Calculated properties

We ran RPBE on r2SCAN+rVV10 geometries on single W atom on freestanding monolayer 1H-MoTe2 with a V_Mo defect (remark: not checked against measurements; a trap on the path costs more to leave; leaving the opening costs more) and found that its permeation barrier across the sheet, referenced to the landing site is 0.22 eV.